Simulation summary

We ran PBEsol on PbCa3O4 (Pm-3m) and found that its bulk modulus is 110 GPa.
We ran r2SCAN on Hf4PtPd (P4/mmm) (+1.5% biaxial strain parallel to (001)) and found that its volume is 19.3 Å³ per atom.
We ran r2SCAN-L on Hf4Fe4Ir2Rh2AlIn3 (Fmm2) and found that its density of states within about 0.4 eV of the Fermi level is 0.333 states/eV per atom.
When Sc3Ga2Al2N7 (R3m) (+2.4% uniaxial deformation along [11-20]) is calculated with HSE06, the lattice constant a is 3.041 Å, the lattice constant c is 51.61 Å, the density is 5.061 g/cm³, the mean distance to the nearest neighbour is 2.097 Å, the shortest distance from Ga to its first shell of neighbours is 2.075 Å and the longest distance from Ga to its first shell of neighbours is 2.183 Å.
We ran LDA on Pd2In3 (P-3m1) and found that its density of states within about 0.2 eV of the Fermi level is 0.303 states/eV per atom.
When MgTi3Ni4 (R-3m) is calculated with SevenNet-0 (machine-learned potential), the volume is 13.7 Å³ per atom.
We ran EAM (force field) on Zr2Co2Ni (Immm) and found that its volume is 15.1 Å³ per atom.
When Mo4RuPt2Ni (Amm2) is calculated with MACE-MPA-0 (machine-learned potential), the formation energy is -0.08 eV per atom.
When Cu2CdSiS2Te2 (C2) is calculated with MS-PBEl, the mean electron effective mass is 0.14 electron masses.
We ran HSE06 on wolframite-type nickel molybdate (magnetic configuration: parallel) and found that its net magnetic moment is 0.33 μB per atom.
When LaCuGe (P-6m2) ((0001) plane strained biaxially by +1.5%, remaining dimensions unchanged) is calculated with HSE06, the lowest optical phonon at the zone centre (negative if imaginary) is 90.21 cm⁻¹.
We ran optB88-vdW on Ce2N2Cl5 (Cmmm) (remark: doubtful: the cell isn't fully relaxed) and found that its volume is 27.4 Å³ per atom.